First-principles data

DD-PBE0 run on interstitial H at the Σ5 (310)[001] symmetric tilt grain boundary in diamond-cubic Si, charge 0e, solute coverage 1/0.94 nm⁻² (remark: not checked against measurements) finished: E_seg,min (from a bulk Si interstitial site, negative if bound) = -0.48 eV